First-principles data

PET-OMAD-S (machine-learned potential) predicts that SnSi4C5 (Imm2, orthorhombic) (-3% biaxial strain in the (001) plane) has an energy relative to the unstrained cell of 24.22 meV/atom and a mean in-plane stress, positive in tension of -12.04 GPa.